Computed values

With PBEsol+DMFT, we obtain for a neutral V_Ni center (6-fold site) in AuNi5Te8 [I-4m2] (calculated in a cell of 28 atoms) a maximum dynamically screened moment of a d shell in the paramagnetic state of 0.112 μ_B and a maximum instantaneous local moment of a d shell of 1.021 μ_B.